Compound & Case & Method & Remark & Number of excess majority-spin electrons at a distance of 0.5 Å & Number of excess majority-spin electrons at a distance of 1.1 Å \\
\hline
rubidium–xenon neutral-atom pair in isolation & lowest state identified, spin-unrestricted SCF & scalar-relativistic ωB97M-V & unlike r2SCAN's & 3 & 1 \\